DFT results

Crystal  Space group  System  Functional  Remark  Result  expt.
Ru2SmSi2  I4/mmm  (001) surface  DFT-r2SCAN  -  specific surface energy 1.6 J m-2  -
ordered Ga1.75Al0.25O3  P-1  -  DFT-HSE06  -  theoretical bandgap 4.4 eV  -
Mg2Y2B2N5Cl  R-3m  -  DFT-r2SCAN  -  bulk elastic modulus 105 GPa  -
Cs3BS3  P21/c  -  DFT-r2SCAN  -  mass density 3.38 g/cm3; decomposition energy ΔEd (compound minus competing phases) 10 meV/atom; cohesive energy per atom 3.68 eV atom⁻¹  -
SnHfN2  P21/m  -  DFT-r2SCAN  -  theoretical Eg (direct) 2.13 eV  -
TaInO2  P63/mmc  -  r²SCAN+rVV10  -  theoretical bandgap 0.0 eV  -
GeAs (germanium arsenide)  C2/m  -  DFT-r2SCAN  -  mass density 4.54 g/cm3; decomposition energy ΔEd (compound minus competing phases) 12 meV/atom; cohesive energy per atom 3.42 eV atom⁻¹  GeAs (tetragonal high-pressure phase (distorted NaCl), quenched, I4mm): density 6.1 g/cm³ (X-ray density)
GaIr  P213  (100) surface  DFT-r2SCAN  -  work function φ 4.9 eV  -
ordered In0.75Al0.25Sb  P-43m  -  DFT-HSE06  -  theoretical bandgap 0.8 eV  -
Ba5Ge3O  P4/ncc  (100) surface  DFT-r2SCAN  on (100), N next to Ba, H to Ge  r2SCAN dissociative adsorption energy of NH3 (adjacent fragments) -1.27 eV  -
W2Nb3Si3C  C2/m  (111) surface  r²SCAN+rVV10  -  work function φ 4.2 eV  -
Th7GdLaPb7Cl48  P3  -  r²SCAN+rVV10  the magnetic order is undecided  net magnetization 0.1 μ_B/atom  -